CuZnGaSe3 [Cm] by r2SCAN meta-GGA => electronic contribution to the dielectric constant 8.58, ε_ion 2.71, index of refraction 2.93, birefringence 0.039, below-bandgap Fresnel reflectance 0.241, electronic dipole polarizability 22.7 Å³ per formula unit